Calculated properties

According to r2SCAN, Ca4Zr3TiV8O32 (I-42m) (non-spin-polarized) has a mean atomic volume of 12.4 Å³ per atom.

According to r2SCAN, the scandium vanadium oxide Sc2V3O8 (C2/m) has a crystal density of 4.37 g/cm³, an energy relative to competing phases of 7 meV/atom and an atomisation energy per atom of 6.57 eV atom⁻¹.

According to r2SCAN+rVV10, the (0 1 3) surface of intermetallic Lu2Ni2Al (Immm) (non-spin-polarized) has a surface energy per unit area of 1.78 J/m^2.

At the an estimate of Ce³⁺'s light (r2SCAN+U ΔSCF and a learned potential's force constants) level, BaMgPF (P4/nmm) shows an estimated Ce³⁺ Stokes shift of 0.18 eV and an estimated bandwidth of each component of the Ce³⁺ emission doublet at room temperature of 168 meV.